{"compound": "ordered Hf0.5Zr0.5N", "space_group": "P4/mmm", "method": "PBE", "near-Fermi-level density of states (DOS, window half-width ≈ 0.2 eV) [states/eV per atom]": 0.320, "average v_F [10⁵ m/s]": 9.806, "Voigt–Reuss–Hill shear modulus [GPa]": 153.4, "VRH-averaged elastic modulus E [GPa]": 384.6, "elastic tensor component C11 [GPa]": 456.6, "elastic tensor component C12 [GPa]": 206.5}
{"compound": "(110)-oriented anatase IrO2 surface", "space_group": "I4_1/amd", "system": "4.1 Å thick", "method": "r²SCAN", "near-Fermi-level density of states (DOS, window half-width ≈ 0.2 eV) [states/eV per atom]": 0.752}